Simulation summary

Crystal; Case; Theory; Remark; Result
pristine RuAl(110); "surface Al atom (bonded to 6 Ru and 3 Al, and to O of the adsorbate; level with the adsorbate-free surface's top heavy atom) beside intact adsorbed OH, coverage 1.00 per nm²"; r2SCAN ΔSCF on r2SCAN+rVV10 geometries; its lab check passed, but had no case like this; "Al 2p3/2 binding energy shift relative to the substrate peak 0.70 eV; initial-state contribution to the Al 2p3/2 core-level shift relative to the substrate peak 0.67 eV; screening component of the substrate-referenced aluminum 2p3/2 binding-energy shift 0.03 eV"
bare α-Al2O3(0001); "surface Al atom (bonded to 3 O, and to C of the adsorbate; 0.7 Å above the adsorbate-free surface's top heavy atom) beside reacted SiMe3(OH) (split into C2H7OSi (on Al and O) and CH3 (on Al)), coverage 0.73 per nm²"; HSE06 ΔSCF on r2SCAN+rVV10 geometries; "its lab check passed, but had no case like this; other products may be lower"; Al 2p3/2 binding energy shift relative to the substrate peak -0.64 eV
pristine NiAl(110); "surface Al atom (bonded to 6 Ni and 4 Al, and to Cl of the adsorbate; 0.1 Å above the adsorbate-free surface's top heavy atom) beside intact adsorbed MoOCl4, coverage 1.08 per nm²"; RPBE ΔSCF on r2SCAN+rVV10 geometries; "its lab check passed, but had no case like this; may be in another magnetic state; at best metastable, as a reacted form is lower"; Al 2p3/2 binding energy shift relative to the substrate peak 0.37 eV
bare AlN(10-10); "surface Al atom (bonded to 3 N, and to Cl of the adsorbate; 0.1 Å below the adsorbate-free surface's top heavy atom; one of 2 alike) beside intact adsorbed SiH2Cl2, coverage 1.08 per nm²"; PBEsol ΔSCF on r2SCAN+rVV10 geometries; "its lab check passed, but had no case like this; at best metastable, as a reacted form is lower"; Al 2p3/2 binding energy shift relative to the substrate peak 0.69 eV